Calculated properties

When a random O atom in In-Ga-O in the amorphous phase (In:Ga at. ratio 2:1) (pristine) is calculated with r2SCAN with half a core hole (remark: such values missed their lab check; a learned potential made the glass), the O K-edge XANES centroid energy (max. of 64 sites, range 528–548 eV, broadening 1 eV, calibrated to the expt. ZnO peak) is 539.25 eV, the 1-sigma spread of the intensity-weighted mean energy of the O K-edge absorption over 64 sites is 0.31 eV, the mean O K-edge absorption centroid energy of the 10 O atoms bonded to 2 In and 1 Ga (window 528–548 eV, broadening 1 eV, energy scale calibrated to the measured peak of ZnO) is 538.72 eV, the mean O K-edge absorption centroid energy of the 10 O atoms bonded to 2 In and 2 Ga (window 528–548 eV, broadening 1 eV, energy scale calibrated to the measured peak of ZnO) is 538.87 eV, the center of gravity of the O K-edge absorption from 528 to 548 eV (mean of the 7 sites coordinated to 3 In, 1 eV broadening, energy scale calibrated to the measured ZnO peak) is 538.40 eV and the mean O K-edge absorption centroid energy of the 18 O atoms bonded to 3 In and 1 Ga (window 528–548 eV, broadening 1 eV, energy scale calibrated to the measured peak of ZnO) is 538.61 eV.
When the O atom (of those within 4 Å) whose 1s level changes most at an O vacancy (charge +2) in non-crystalline In–Ga–Zn oxide with [In]:[Ga]:[Zn] = 3:1:2 is calculated with LAK with a full core hole on r2SCAN geometries (remark: such values missed their lab check; a learned potential made the glass; some sites aren't minima in HSE06; some sites include a lasting rearrangement of the glass), the 6-site mean of the normalised first moment M$_{1}$/M$_{0}$ of the O K-edge XAS for absorbers bonded to 2 In, 1 Ga and 1 Zn (528–548 eV integration window, 1 eV broadening, calibrated against the measured ZnO peak) is 538.46 eV, the mean O K-edge absorption centroid energy of the 5 O atoms bonded to 2 In and 2 Zn (window 528–548 eV, broadening 1 eV, energy scale calibrated to the measured peak of ZnO) is 538.24 eV, the center of gravity of the O K-edge absorption from 528 to 548 eV (mean of the 3 sites coordinated to 3 In, 1 eV broadening, energy scale calibrated to the measured ZnO peak) is 538.12 eV, the 3-site mean of the normalised first moment M$_{1}$/M$_{0}$ of the O K-edge XAS for absorbers bonded to 1 In, 1 Ga and 1 Zn (528–548 eV integration window, 1 eV broadening, calibrated against the measured ZnO peak) is 538.32 eV, the mean change in the oxygen K-edge X-ray absorption onset energy of the same atom on introducing the defect (29 sites) is -0.12 eV and the change in onset energy of an atom's O K-edge absorption on introducing the defect, lowest of 29 sites is -1.57 eV.
We ran LAK with a full core hole on r2SCAN geometries on a random O atom in non-crystalline In–Ga–Zn oxide with [In]:[Ga]:[Zn] = 1:2:1 (pristine) (remark: such values missed their lab check; a learned potential made the glass) and found that its mean O K-edge absorption centroid energy of the 7 O atoms bonded to 2 In and 1 Ga (window 528–548 eV, broadening 1 eV, energy scale calibrated to the measured peak of ZnO) is 538.51 eV, its 6-site mean of the normalised first moment M$_{1}$/M$_{0}$ of the O K-edge XAS for absorbers bonded to 2 In, 1 Ga and 1 Zn (528–548 eV integration window, 1 eV broadening, calibrated against the measured ZnO peak) is 538.59 eV, its mean O K-edge absorption centroid energy of the 14 O atoms bonded to 1 In and 2 Ga (window 528–548 eV, broadening 1 eV, energy scale calibrated to the measured peak of ZnO) is 538.61 eV, its 4-site mean of the normalised first moment M$_{1}$/M$_{0}$ of the O K-edge XAS for absorbers bonded to 1 In, 2 Ga and 1 Zn (528–548 eV integration window, 1 eV broadening, calibrated against the measured ZnO peak) is 538.82 eV, its 8-site mean of the normalised first moment M$_{1}$/M$_{0}$ of the O K-edge XAS for absorbers bonded to 1 In, 1 Ga and 1 Zn (528–548 eV integration window, 1 eV broadening, calibrated against the measured ZnO peak) is 538.43 eV and its 4-site mean of the normalised first moment M$_{1}$/M$_{0}$ of the O K-edge XAS for absorbers bonded to 1 In, 1 Ga and 2 Zn (528–548 eV integration window, 1 eV broadening, calibrated against the measured ZnO peak) is 538.43 eV.